Simulation summary

* monoclinic GaAl$_2$N$_3$ (No. 8), neutral hydrogen in an interstitial position ($\mathrm{H_{i}}$), 24-atom cell, from the pure elements: r2SCAN+D3(BJ) (remark: doubtful: it includes the strain energy of another functional's geometry) formation energy 3.3 eV